Calculated properties

ordered In0.8Al0.2As (I-4m2, #119), -2.4% uniaxial deformation along [100] / PBEsol / energy relative to the unstrained cell 3.987 meV/atom / uniaxial stress, positive in tension -1.946 GPa